Calculated properties

With r2SCAN on r2SCAN+rVV10 geometries, we obtain for a C atom (in CO; bonded to O, and to 3 W of the surface) of the adsorbed product of the step Ni(CO)4 → Ni(CO)3* + CO* on bare (110)-oriented tungsten surface (areal coverage of 0.88 per square nanometer) (remark: the product may have lower forms) a Bader effective charge of carbon in the ground state of 0.11 e, a Bader charge of C with the core hole (hole charge included) of -0.52 e and an increase in the adsorbate's Bader electron population with the core hole (an overestimate of the charge transfer) of 1.10.
With r2SCAN on r2SCAN+rVV10 geometries, we obtain for a C atom (in a molecule with no bond to the surface; bonded to 3 H and O) of intact adsorbed Hf(MeCp)2Me(OMe) on α-Al2O3 (0001) (hydroxylated, bridging OH: 15.3 nm⁻²) (areal coverage of 0.73 per square nanometer) a Bader effective charge of carbon in the ground state of 0.56 e, a Bader charge of C with the core hole (hole charge included) of -0.56 e and an increase in the adsorbate's Bader electron population with the core hole (an overestimate of the charge transfer) of 0.06.
Calculations on a C atom (bonded to 3 H and N; one of 8 alike) of intact adsorbed Zr(NMe2)4 on clean C54-TiSi2(001) (areal coverage of 0.64 per square nanometer) with r2SCAN on r2SCAN+rVV10 geometries (remark: the thin slab distorts; the surface is metastable, as it has a lower form; a bond of the surface opens) yield a Bader effective charge of carbon in the ground state of 0.25 e, a Bader charge of C with the core hole (hole charge included) of -0.81 e, an increase in the adsorbate's Bader electron population with the core hole (an overestimate of the charge transfer) of 0.51 and a range of initial-state C 1s core-level shifts among like atoms (max − min) of 0.17 eV.
Calculations on a surface C atom (bonded to 3 C, and to O of the adsorbate; 0.1 Å above the adsorbate-free surface's top heavy atom) beside intact adsorbed acetic acid on unpassivated diamond (100) 2×1 with symmetric dimers (areal coverage of 0.99 per square nanometer) with r2SCAN on r2SCAN+rVV10 geometries (remark: a lower magnetic state wasn't used; at best metastable, as a reacted form is lower) yield a Bader effective charge of carbon in the ground state of 0.52 e and a Bader charge of C with the core hole (hole charge included) of -0.48 e.